DFT results

compound, case, theory, remark, result
otherwise hydrogen-terminated Si(110) surface, "band of the Si-H stretch of SiH bonded to three Si (3 modes per cell) at the reacting site before the step SiHCl3(g) → SiCl3* + H* (at two bonded surface atoms (bare Si and bare Si)), 1.3 nm² cell", r2SCAN+rVV10, -, harmonic wavenumber of the lowest mode in the band 2132 cm-1; position of the band's highest-lying mode in the harmonic approximation 2142 cm-1
"hydroxylated α-cristobalite SiO2(101) (single silanols, 4.9 OH/nm²)", "band of the bend of OH bonded to Si (the 3rd highest in wavenumber of 3 such; 3 modes per cell) at the reacting site after the step O-H* + Si(nPr)(OMe)3 → O-Si(nPr)(OMe)2* + MeOH, 1.6 nm² cell", r2SCAN+rVV10, such values missed their lab check in r2SCAN+rVV10; the product may have lower forms, harmonic wavenumber of the lowest mode in the band 901 cm-1; position of the band's highest-lying mode in the harmonic approximation 935 cm-1; harmonic vibrational wavenumber for light polarised along the surface normal 935 cm-1; harmonic IR band position for light polarized parallel to the surface 910 cm-1